Computed values

## YCuS₂ (P3m1, no. 156)
r2SCAN+rVV10 results
theoretical density: 4.50 g cm⁻³
E_compound − E_competing phases: 21 meV atom⁻¹
E_coh per atom: 5.26 eV per atom

## BaPdO2 (Cmcm)
r2SCAN+rVV10 results
theoretical density: 6.62 g cm⁻³
E_compound − E_competing phases: 34 meV atom⁻¹
E_coh per atom: 4.92 eV per atom